Simulation summary

## Ti₃CoRh₂ in #123
HSE06 results
volume per atom: 14.3 Å³/atom